defect chalcopyrite Ga2ZnS4 / a calculation of effective masses (r2SCAN on HSE06's structure, without spin-orbit coupling) / magnitude of the exchange splitting of the conduction band edge: 0.00 eV / energy separation to the next conduction band at the CBM: 0.84 eV / minimum energy spacing between the highest and second-highest valence bands near the band edge: 0.00 eV / smallest principal effective mass of holes: 1.05 mₑ / hole effective mass in the heaviest direction: 1.09 mₑ / energy separation between the VBM and the opposite-spin valence band edge: 0.00 eV
LiTlC4N4 (space group P-43m, cubic) / a calculation of effective masses (r2SCAN on HSE06's structure, without spin-orbit coupling) / magnitude of the exchange splitting of the conduction band edge: 0.00 eV / energy separation to the next conduction band at the CBM: 2.15 eV / minimum energy spacing between the highest and second-highest valence bands near the band edge: 0.00 eV / smallest principal effective mass of holes: 11.14 mₑ / hole effective mass in the heaviest direction: 11.14 mₑ / energy separation between the VBM and the opposite-spin valence band edge: 0.00 eV
Zn4Te3Se (space group P-43m) / a calculation of effective masses (r2SCAN on HSE06's structure, without spin-orbit coupling) / magnitude of the exchange splitting of the conduction band edge: 0.00 eV / energy separation to the next conduction band at the CBM: 1.30 eV / minimum energy spacing between the highest and second-highest valence bands near the band edge: 0.00 eV / smallest principal effective mass of holes: 0.55 mₑ / hole effective mass in the heaviest direction: 0.55 mₑ / energy separation between the VBM and the opposite-spin valence band edge: 0.00 eV
SrBaNBr (space group R-3m, rhombohedral) / a calculation of effective masses (r2SCAN on HSE06's structure, without spin-orbit coupling) / magnitude of the exchange splitting of the conduction band edge: 0.00 eV / energy separation to the next conduction band at the CBM: 0.52 eV / minimum energy spacing between the highest and second-highest valence bands near the band edge: 0.00 eV / smallest principal effective mass of holes: 4.46 mₑ / energy separation between the VBM and the opposite-spin valence band edge: 0.00 eV / splitting between the top two valence bands at the VBM: 0.10 eV
Zn3BeO4 (space group I-42m) / a calculation of effective masses (r2SCAN on HSE06's structure, without spin-orbit coupling) / magnitude of the exchange splitting of the conduction band edge: 0.00 eV / energy separation to the next conduction band at the CBM: 4.00 eV / minimum energy spacing between the highest and second-highest valence bands near the band edge: 0.00 eV / smallest principal effective mass of holes: 1.62 mₑ / hole effective mass in the heaviest direction: 1.75 mₑ / energy separation between the VBM and the opposite-spin valence band edge: 0.00 eV
Na4SiO4 (space group P-1, triclinic) / a calculation of effective masses (r2SCAN on HSE06's structure, without spin-orbit coupling) / magnitude of the exchange splitting of the conduction band edge: 0.00 eV / energy separation to the next conduction band at the CBM: 1.99 eV / minimum energy spacing between the highest and second-highest valence bands near the band edge: 0.00 eV / smallest principal effective mass of holes: 16.60 mₑ / hole effective mass in the heaviest direction: 29.62 mₑ / energy separation between the VBM and the opposite-spin valence band edge: 0.00 eV
Al2InN3 (space group Cmc2_1, orthorhombic) / a calculation of effective masses (r2SCAN on HSE06's structure, without spin-orbit coupling) / magnitude of the exchange splitting of the conduction band edge: 0.00 eV / energy separation to the next conduction band at the CBM: 2.41 eV / minimum energy spacing between the highest and second-highest valence bands near the band edge: 0.00 eV / smallest principal effective mass of holes: 0.83 mₑ / hole effective mass in the heaviest direction: 2.92 mₑ / energy separation between the VBM and the opposite-spin valence band edge: 0.00 eV
AlTe (space group R-3m, rhombohedral) / a calculation of effective masses (r2SCAN on HSE06+D3's structure, without spin-orbit coupling) / magnitude of the exchange splitting of the conduction band edge: 0.00 eV / energy separation to the next conduction band at the CBM: 0.64 eV / minimum energy spacing between the highest and second-highest valence bands near the band edge: 1.34 eV / smallest principal effective mass of holes: 0.15 mₑ / hole effective mass in the heaviest direction: 1.05 mₑ / energy separation between the VBM and the opposite-spin valence band edge: 0.00 eV
ordered Ta0.5Nb0.5O2 (space group P2_1, monoclinic) / a calculation of effective masses (r2SCAN on HSE06's structure, without spin-orbit coupling) / magnitude of the exchange splitting of the conduction band edge: 0.00 eV / energy separation to the next conduction band at the CBM: 0.00 eV / minimum energy spacing between the highest and second-highest valence bands near the band edge: 0.13 eV / smallest principal effective mass of holes: 1.62 mₑ / hole effective mass in the heaviest direction: 5.36 mₑ / energy separation between the VBM and the opposite-spin valence band edge: 0.00 eV
spinel CdLu2S4 / a calculation of effective masses (r2SCAN on HSE06's structure, without spin-orbit coupling) / magnitude of the exchange splitting of the conduction band edge: 0.00 eV / energy separation to the next conduction band at the CBM: 1.23 eV / minimum energy spacing between the highest and second-highest valence bands near the band edge: 0.00 eV / smallest principal effective mass of holes: 0.98 mₑ / hole effective mass in the heaviest direction: 0.98 mₑ / energy separation between the VBM and the opposite-spin valence band edge: 0.00 eV
SnTi3O8 (space group P2, monoclinic) / a calculation of effective masses (r2SCAN on HSE06's structure, without spin-orbit coupling) / magnitude of the exchange splitting of the conduction band edge: 0.00 eV / energy separation to the next conduction band at the CBM: 0.40 eV / minimum energy spacing between the highest and second-highest valence bands near the band edge: 0.06 eV / smallest principal effective mass of holes: 2.30 mₑ / hole effective mass in the heaviest direction: 5.49 mₑ / energy separation between the VBM and the opposite-spin valence band edge: 0.00 eV
WCa3O6 (space group P2_1/c, monoclinic) / a calculation of effective masses (r2SCAN on HSE06's structure, without spin-orbit coupling) / magnitude of the exchange splitting of the conduction band edge: 0.00 eV / energy separation to the next conduction band at the CBM: 0.19 eV / minimum energy spacing between the highest and second-highest valence bands near the band edge: 0.00 eV / smallest principal effective mass of holes: 3.19 mₑ / hole effective mass in the heaviest direction: 12.46 mₑ / energy separation between the VBM and the opposite-spin valence band edge: 0.00 eV
MoBa3O6 (space group P2_1/c, monoclinic) / a calculation of effective masses (r2SCAN on HSE06's structure, without spin-orbit coupling) / magnitude of the exchange splitting of the conduction band edge: 0.00 eV / energy separation to the next conduction band at the CBM: 0.33 eV / minimum energy spacing between the highest and second-highest valence bands near the band edge: 0.00 eV / smallest principal effective mass of holes: 3.24 mₑ / hole effective mass in the heaviest direction: 7.58 mₑ / energy separation between the VBM and the opposite-spin valence band edge: 0.00 eV
Zn4SeS3 (space group R3m) / a calculation of effective masses (r2SCAN on HSE06's structure, without spin-orbit coupling) / magnitude of the exchange splitting of the conduction band edge: 0.00 eV / energy separation to the next conduction band at the CBM: 1.14 eV / minimum energy spacing between the highest and second-highest valence bands near the band edge: 0.00 eV / smallest principal effective mass of holes: 0.62 mₑ / hole effective mass in the heaviest direction: 32.11 mₑ / energy separation between the VBM and the opposite-spin valence band edge: 0.00 eV
CsZr2(AsO4)3 (space group R-3c) / a calculation of effective masses (r2SCAN on HSE06's structure, without spin-orbit coupling) / magnitude of the exchange splitting of the conduction band edge: 0.00 eV / energy separation to the next conduction band at the CBM: 0.07 eV / minimum energy spacing between the highest and second-highest valence bands near the band edge: 0.00 eV / smallest principal effective mass of holes: 6.73 mₑ / hole effective mass in the heaviest direction: 8.38 mₑ / energy separation between the VBM and the opposite-spin valence band edge: 0.00 eV
trigonal K2GeF6 / a calculation of effective masses (r2SCAN on HSE06's structure, without spin-orbit coupling) / magnitude of the exchange splitting of the conduction band edge: 0.00 eV / energy separation to the next conduction band at the CBM: 4.11 eV / minimum energy spacing between the highest and second-highest valence bands near the band edge: 0.00 eV / smallest principal effective mass of holes: 13.64 mₑ / hole effective mass in the heaviest direction: 43.52 mₑ / energy separation between the VBM and the opposite-spin valence band edge: 0.00 eV